Computed values

YRh3P in I4mm, neutral Y vacancy, 25-atom cell, from the pure elements by r²SCAN -> formation energy E_f 5.38 eV
Ta3Mo4 in R-3m by r²SCAN+SOC (remark: doubtful: it includes the strain energy of another functional's geometry) -> formation enthalpy -0.20 eV per atom
InGeTe in R-3m, Sn on the In site, 1/8 substitution by vdW-DF2 -> energy of substitution 0.55 eV
CuAl4 in R-3m, (10-11) surface, 9.7 Å film by EAM (force field) -> surface energy σ 1.13 J/m2
(101)-oriented tetragonal iron disilicide surface, 11.9 Å thick film by r²SCAN -> D(E) averaged from about 0.2 eV below to about 0.2 eV above E_F 0.260 states/eV per atom
HfTi5C3 in C2/m, neutral missing C atom (site 1 of 4), periodic cell with 36 atoms by r²SCAN -> D(E) averaged from about 0.4 eV below to about 0.4 eV above E_F 0.656 states/eV per atom
(100)-oriented Pd4Au3In2 surface in C2/m, 8.3 Å thick film by r²SCAN+rVV10 -> D(E) averaged from about 0.2 eV below to about 0.2 eV above E_F 0.447 states/eV per atom
Pt3NiAl4 in P4/mmm by HSE -> V/N 13.8 Å3/atom